DFT results

La<sub>2</sub>OSe<sub>2</sub> in Cmc2<sub>1</sub>, (100) surface plane, 8.3 Å thick film; HSE06; calculated E<sub>g</sub> (direct): 2.717 eV
Cs<sub>2</sub>OsO<sub>2</sub>Cl<sub>4</sub> in I4/mmm, (100) surface plane, 7.2 Å thick film; HISS; calculated E<sub>g</sub> (direct): 4.253 eV
InAl<sub>2</sub>B<sub>2</sub>As<sub>5</sub> in R3m, (11-20) surface plane, 7.6 Å thick film; HSE06; calculated E<sub>g</sub> (direct): 1.627 eV
ordered Cd<sub>0.8</sub>Zn<sub>0.2</sub>Se<sub>0.4</sub>Te<sub>0.6</sub> in R3m, (11-20) surface plane, 8.8 Å thick film; HSE06; calculated E<sub>g</sub> (direct): 2.217 eV